DFT results

compound & symmetry & system & functional & remark & maximum zone-center phonon frequency (no LO-TO splitting) [1/cm] \\
\hline
ordered Sc$_{0.75}$Ga$_{0.25}$N & Pm & on the lattice of In3GaN4 & DFT-PBE & without LO-TO splitting & 584 \\